DFT results

When a gallium–phosphorus divacancy (V_{Ga}–V_{P}) in gallium phosphide (GaP) (charge +2, spin 1, about Cs symmetry, nucleus: P with 4 Ga at 2.36 to 2.37 Å, 7.63 Å from the atom with the most spin, mean of 2 alike) is calculated with PBEsol on HSE06 geometries (remark: the isotropic part lacks core polarization; in a test radical the isotropic part was over 25% off the all-electron value), the ³¹P isotropic hyperfine interaction a_iso is 14.1 MHz and the axial hyperfine parameter b of phosphorus-31 (with A∥ = a + 2b) is 6.90 MHz.